First-principles data

CsKS₂ in Imm2 by r²SCAN+D3(BJ) -> volume per atom 37.7 Å³/atom
CsK₃AuCl₃ in Pm-3m, +3% isotropic strain within the (111) plane by r²SCAN -> volume per atom 37.2 Å³/atom